Formula  System  Theory  Remark  Reaction energy with the products still adsorbed, referenced to the separated reactants [eV]
bare Mo(110) surface  reaction Mo(cht)(CO)3 → Mo(cht)(CO)3* (between the inhibitors; Mo(cht)(CO)3 = tricarbonyl(cycloheptatriene)molybdenum) at a full inhibitor layer of trimethoxy(propyl)silane (bound by Si(nPr)(OMe)3 → SiC5H13O2* + CH2O* + ½ H2; 2.0 per nm²), 1.54 nm² surface unit cell  r²SCAN+rVV10  not checked against measurements; the inhibitors move aside, over an unknown barrier  -2.66